Computed values

MoSiN$_{3}$H in R3m | the RPA on parting layers (on PBEsol's orbitals, with r²SCAN+D4's spacing and relaxation) | RPA exfoliation energy: 31.7 meV/Å^2
Re$_{3}$W$_{2}$O$_{2}$N$_{8}$H$_{5}$ in Cm | the RPA on parting layers (on PBEsol's orbitals, with r²SCAN+rVV10's spacing and relaxation) | RPA exfoliation energy: 99.0 meV/Å^2
ReLiO$_{2}$F$_{4}$ in P-42$_{1}$m | the RPA on parting layers (on PBEsol's orbitals, with r²SCAN+rVV10's spacing and relaxation) | RPA exfoliation energy: 12.8 meV/Å^2